Simulation summary

[r²SCAN+rVV10] Tl3AsS4 (I-43m, cubic): formation energy from the elements = -0.33 eV/atom